Calculated properties

CeIrSb [Pnma] | DFT-r2SCAN | calculated band gap: 0.00 eV
Y3Fe4Ga4 (001) surface [I-43m], thickness t = 7.3 Å | HSE12 | calculated band gap: 0.00 eV
TaAu5 (010) surface [Amm2], thickness t = 4.2 Å | DFT (LDA) | calculated band gap: 0.00 eV
YScInN3 (010) surface [Pmmn], thickness t = 11.8 Å | HISS | calculated band gap: 2.77 eV
PbCd2ZnSe4 [Cm] | DFT-PBEsol | calculated band gap: 0.15 eV
Sr3BiS4 (100) surface [I4/mmm], thickness t = 12.0 Å | DFT-HSE06 | calculated band gap: 0.00 eV
Al2S3 [I41md] | WC | calculated band gap: 3.10 eV [lab value: Al2S3 (α, P61): band gap 4.1 eV (300 K)]
beta-PbO2 (100) surface, thickness t = 5.0 Å | DFT-PBEsol | calculated band gap: 0.86 eV [lab value: bulk PbO2 (β, P42/mnm): optical gap 1.7 eV]